## ordered CaMg$_{1.5}$Zn$_{0.5}$ (P6$_3$/mmc)
MACE-MPA-0 (machine-learned potential) results
remark: without LO-TO splitting
highest phonon wavenumber at q = 0 (without LO–TO splitting): 261 cm^-1